compound, space group, case, functional, remark, resistivity of a 5 nm wide square wire at 295 K [μΩ cm], resistivity of a 10 nm wide square wire at 295 K [μΩ cm], resistivity of a 20 nm wide square wire at 295 K [μΩ cm]
YCoSi2, "Cmcm, no. 63", "(100) single crystal, in-plane transport perpendicular to [001], fully diffuse surface scattering (p = 0)", r2SCAN + a Boltzmann size-effect model, not checked against measurements; its bulk resistivity comes from a calculation that missed its lab check, 160, 115, 93.3
Pd3Be, "Cmcm, no. 63", "(010) single crystal, in-plane transport perpendicular to [100], fully diffuse surface scattering (p = 0)", r2SCAN + a Boltzmann size-effect model, not checked against measurements; its bulk resistivity comes from a calculation that missed its lab check, 37.5, 23.0, 15.4
CaNiIn4, Cmcm, "(111) top surface, current in that plane and perpendicular to [10-1], single crystal with fully diffuse surfaces", r2SCAN + a Boltzmann size-effect model, not checked against measurements; its bulk resistivity comes from a calculation that missed its lab check, 58.5, 40.0, 30.2